{"compound": "SnI2O6F2", "system": "Cl substituting for O (site 1 of 3) in a sheet, 1 in 18", "method": "r2SCAN", "calculated HOMO-LUMO gap [eV]": 1.014}